compound & symmetry & functional & result \\
\hline
BaSc2S4 & No. 62 & r2SCAN & bulk modulus 72 GPa \\
LaRhAsO & P4/nmm & r2SCAN & Re(ε) at 633 nm 12; Im(ε) at 633 nm 5.7 \\
Ca6Ga2O & No. 14 & r2SCAN & Ga-site V_zz -2.39 ×10²¹ V/m²; Ga quadrupolar asymmetry parameter η_Q 0.86; unsigned quadrupole coupling constant (QCC) of Ga 9.87 MHz; max. NQR freq. (Ga) 5.51 MHz; O-site V_zz -0.48 ×10²¹ V/m²; O quadrupolar asymmetry parameter η_Q 0.67 \\
Pd6SiAs2 & P-62m & r2SCAN & mean Bader charge on palladium atoms -0.16 e; mean Bader charge on silicon atoms 0.86 e; mean Bader charge on arsenic atoms 0.03 e \\
Co2(AsO4)Cl & No. 11 & r2SCAN+U & m_e* (DOS) 29 m0; effective density of states in the conduction band at room temperature 4e+21 cm⁻³; energy distance to the next-lowest conduction band with the same spin orientation 0.00 eV; hole eff. mass 5.7 m0; m_h* (DOS) 12 m0; effective valence band density of states (300 K) 1e+21 cm⁻³ \\
La2MnScSe5 & Cmc21 & r2SCAN & mean Bader charge on lanthanum atoms 1.78 e; mean Bader charge on manganese atoms 1.03 e; mean Bader charge on scandium atoms 1.72 e; mean Bader charge on selenium atoms -1.26 e \\
YSc3Fe8 & No. 160 & r2SCAN & E_f -0.1 eV/atom \\
RhPd5Al6 & Cmmm & r2SCAN & lightness in the CIE L*a*b* color space 75; colour parameter a* 18; b* 34; CIELAB chroma C* 38 \\
SrLaCuTe2S & No. 63 & r2SCAN+rVV10 & hole effective mass along the a axis 0.52 m0; hole mass along the b-axis 0.86 m0; effective mass of holes in the c direction 2.8 m0 \\
Ca2Ni3AlSi4 & No. 115 & r2SCAN & Ca 3d partial density of states at the Fermi level per eV per Ca atom 0.29; Ni 3d partial density of states at the Fermi level per eV per Ni atom 0.44; Al 3p partial density of states at the Fermi level per eV per Al atom 0.15; Si 3p partial density of states at the Fermi level per eV per Si atom 0.37 \\
Ca4AlSn3 & No. 140 & r2SCAN & E_f -0.7 eV/atom \\
Sr5Bi2OS & No. 123 & r2SCAN+rVV10 & formation energy relative to the convex hull 76 meV per atom; cohesive energy 4.13 eV/atom; theoretical density 5.37 g/cc; E_form (SOC) -1.814 eV/atom \\
ZnGaON & No. 26 & r2SCAN & mean Bader atomic volume of zinc 10.7 Å3; mean Bader atomic volume of gallium 9.2 Å3; mean Bader atomic volume of oxygen 13.1 Å3; mean Bader atomic volume of nitrogen 13.8 Å3 \\
Ag2HfS3 & No. 64 & r2SCAN & single-crystal elastic constant C44 11.6 GPa; single-crystal elastic constant C55 17.4 GPa; single-crystal elastic constant C66 30.3 GPa \\
LaAgAl2 & No. 63 & r2SCAN & lightness in the CIE L*a*b* color space 77; colour parameter a* -1; b* 2; CIELAB chroma C* 2 \\
Ca2Pt4Ge3 & No. 64 & r2SCAN & mean Bader atomic volume of calcium 12.6 Å3; mean Bader atomic volume of platinum 22.6 Å3; mean Bader atomic volume of germanium 15.2 Å3 \\